First-principles data

[TM] Ni2AgS4 [Fd-3m, cubic]: DOS near E_F (about ±0.4 eV) = 0.626 states/eV per atom
[MS-B86bl] BaNbN2O8 [P-3m1, trigonal]: DOS near E_F (about ±0.4 eV) = 0.200 states/eV per atom